Simulation summary

amorphous SiO2 with 4.1 OH/nm², Mo(C6H6)2 adsorbed on a full inhibitor layer of (dimethylamino)trimethylsilane (bound by SiMe3(NMe2) + H* → SiC3H9* + C2H7N; 2.8 per nm²), lateral cell area: 1.45 nm² by transition-state theory on rev-vdW-DF2//r2SCAN+rVV10 (remark: not checked against measurements; a structure isn't fully relaxed; one patch of a glass that a learned potential made; the slab has a lower form; with estimated vibrations) -> activation energy for molecular desorption from the Arrhenius equation at 250 °C 0.40 eV, common logarithm of k_des in s⁻¹ for the molecularly adsorbed species leaving intact at 150 °C 11.6, common logarithm of k_des in s⁻¹ for the molecularly adsorbed species leaving intact at 250 °C 12.5